First-principles data

RPBE//rev-vdW-DF2 predicts that the surface reaction SiBr4(ads) → SiBr3(ads) + Br(ads) on C49-TiSi2(021) with Si termination (lattice parameters a < c < b) has a saddle-point energy with respect to the gaseous reactant of 0.74 eV. DFT (r2SCAN) predicts that an O atom (bonded to 1 In and 3 Zn; 3.15 Å from the defect) at an O vacancy holding one H (charge +1; as H on metal; the missing O was bonded to 3 In and 1 Zn; nearest metals Zn at 1.8 Å, In at 2.2 Å, In at 2.4 Å, In at 2.6 Å and In at 3.2 Å) in amorphous In-Ga-Zn oxide (In:Ga:Zn = 2:1:2) (remark: such values missed their lab check; a learned potential made the glass) has a NQCC C_Q for ¹⁷O of 1.88 MHz and an EFG asymmetry parameter η of 0.34. r2SCAN+rVV10 with spin–orbit coupling predicts that an adatom of Li on free-standing monolayer 1T-PtSe2 (remark: such values missed their lab check) has a transition level ε(+1/0) measured from the VBM of 0.94 eV, a transition level ε(+1/0) measured down from the CBM of 0.46 eV, an ε(+1/0) vs. vacuum of -4.81 eV, a transition level ε(0/-1) measured from the VBM of 1.55 eV, a transition level ε(0/-1) measured down from the CBM of -0.15 eV and an ε(0/-1) vs. vacuum of -4.20 eV. optB88-vdW//rev-vdW-DF2 gives the reaction CCCHCO* → CCHCC* + O* on Cu(111) (remark: not checked against measurements) a surface reaction energy ΔE, each adsorbate in its own cell of 1.04 eV. r2SCAN+rVV10 gives an O vacancy near the SiO2/Si0.75Ge0.25(001) interface, with Si0.75Ge0.25 strained to Si (2.0 Å into the amorphous SiO2 from interface 1, total charge 0, reaction: Si-Si + H2 → Si-H + H-Si) (remark: one path at one site in one model; may include a change elsewhere in the stack; the reactants have a lower arrangement; not checked against measurements) an Ea (forward) of 1.81 eV and a reaction energy, ΔE of -0.51 eV. harmonic transition-state theory on optB88-vdW//rev-vdW-DF2 gives the reaction Mo((CH3)3CN)* + O* → Mo(CH3C(CH2)(CH3)N)* + OH* on Mo(111) (remark: the same calculation in rev-vdW-DF2 missed its lab check on barriers) a common logarithm of the rate constant of the forward reaction in s⁻¹ per site, at 200 °C and unit coverages of 2.0, a common logarithm of the rate constant of the forward reaction in s⁻¹ per site, at 300 °C and unit coverages of 3.9, a common logarithm of the rate constant of the forward reaction in s⁻¹ per site, at 400 °C and unit coverages of 5.2 and a lg(k_rev/s⁻¹) at 300 °C, site-normalised, unit coverages of 8.7. TASK on r2SCAN geometries predicts that Be-substituted InAs (F-43m, In-site dopant fraction 6.25%, dopant concentration 1.1×10²¹ cm⁻³) (periodic array of neutral dopants, at the undoped r2SCAN+rVV10 lattice, no spin-orbit coupling) (remark: the same calculation in HSE06 missed its lab check) has a computed hole-induced band gap change in the pristine host (jellium model, equal carrier density) of 0.024 eV, an optical band gap widening (undoped host, same hole concentration, jellium background) of 0.595 eV, an optical effective mass of the undoped host with the same number of holes in a jellium background of 0.490 m0 and an unscreened plasma energy of the undoped host at the same hole concentration with a jellium background of 1.77 eV. PBE0-D3(BJ)//ωB97X-D3(BJ) predicts that the ionizing electron collision that splits a free SrH molecule to give H + Sr⁺ + 2e (remark: not checked against measurements) has a 0 K thermochemical limit for the reaction of 7.38 eV. harmonic transition-state theory on RPBE//rev-vdW-DF2 gives F loss from SiClF2* to give SiClF* and F* on the Si-terminated (10-11) facet of hexagonal-phase MoSi2 a log10 of the forward rate constant in s⁻¹ at 200 °C of 11.8, a log10 of the forward rate constant in s⁻¹ at 300 °C of 11.9, a log10 of the forward rate constant in s⁻¹ at 400 °C of 11.9 and a lg(k_rev/s⁻¹) at 300 °C, site-normalised, unit coverages of 10.4. CCSD(T)//ωB97X-D3(BJ) predicts that the gas-phase DEA reaction AlH3 + e⁻ → AlH2 + H⁻ (remark: not checked against measurements) has a 0 K thermochemical limit for the reaction of 2.88 eV. LAK on r2SCAN geometries gives an O atom (bonded to 2 In and 2 Zn; 2.52 Å from the defect) at an O vacancy holding one H (charge +1; as H on metal; the missing O was bonded to 2 In, 1 Ga and 1 Zn; nearest metals Ga at 1.8 Å, Zn at 2.2 Å, In at 2.6 Å, In at 2.8 Å and Ga at 3.3 Å) in amorphous InGaZnO4 (cooled at 270 K/ps) (remark: such values missed their lab check; a learned potential made the glass) a NQCC C_Q for ¹⁷O of 4.91 MHz. PBE0-D3(BJ)//ωB97X-D3(BJ) predicts that gaseous AlH2(iBu) (name: dihydrido(isobutyl)aluminium) has a first vertical ionization energy of 9.42 eV and a first adiabatic ionization energy of 8.47 eV.